First-principles data

## La6RhZn5 [Immm]
r²SCAN results
intraband plasma frequency: 2.86 eV
rms band velocity at the Fermi level: 3.34 ×10⁵ m/s
interconnect figure of merit ρλ: 22.3 ×10⁻¹⁶ Ω m²
lowest plasma frequency ωp: 2.69 eV
largest intraband plasma frequency: 3.06 eV
ρλ product along the best axis: 18.9 ×10⁻¹⁶ Ω m²

## SrSc4Pt5 [P4/mmm]
r²SCAN results
intraband plasma frequency: 5.30 eV
rms band velocity at the Fermi level: 6.39 ×10⁵ m/s
interconnect figure of merit ρλ: 12.1 ×10⁻¹⁶ Ω m²
lowest plasma frequency ωp: 2.57 eV
largest intraband plasma frequency: 6.23 eV
ρλ product along the best axis: 9.19 ×10⁻¹⁶ Ω m²